First-principles data

formula & symmetry & case & method & remark & result \\
\hline
hexagonal silicon carbide & No. 186 & 6H structure, tensile strain applied along [2-1-10], other strain components free to relax & RPBE & the same calculation in r2SCAN missed its lab check & ideal tensile strength (ITS, first local maximum in true stress) 52.6 GPa \\
antipolar orthorhombic (Pbca) HfO2 co-doped with 6.25 cat.% Sr and 12.5 cat.% Ta & - & unstressed, disorder represented by a single Hf26Ta4Sr2O64 quasirandom cell & PBEsol & not checked against measurements & computed bandgap energy (counting any defect levels) 3.01 eV \\